First-principles data

Within r²SCAN+rVV10, magnesium- and hafnium-codoped wurtzite AlN, with 8.33% and 8.33% of cation sites occupied, respectively (ε = +3% (biaxial), (0001) film, Al₄₀Mg₄Hf₄N₄₈ SQS supercell, collective wurtzite-to-wurtzite inversion via the layered-hexagonal geometry) is found to have a saddle-point volume per cation site of 19.97 Å³, an axial ratio c/a of the saddle-point configuration of 1.324 and a calculated electronic band gap (at the transition state) of 2.43 eV. the polar Pca2₁ phase of Hf₀.₅Zr₀.₅O₂ with 6.25 cat.% Ba and 12.5 cat.% Nb (stress-free, one Hf₁₃Zr₁₃Nb₄Ba₂O₆₄ SQS, most favourable unconstrained ferroelectric reversal path identified in a cell of 32 f.u.) was studied in r²SCAN+rVV10 (remark: the saddle is unconfirmed), where its saddle-point volume per cation site equals 34.59 Å³ and its calculated electronic band gap (at the transition state) equals 3.27 eV.